Computed values

compound	symmetry	theory	remark	ΔE_mix vs. Cm Cu2MgSnSTe3 and Cm Cu2MgTiSTe3 [meV per atom]
monoclinic Cu4Mg2TiSnS2Te6	Cm, #8	B1WC	doubtful: it includes the strain energy of another functional's geometry	1.786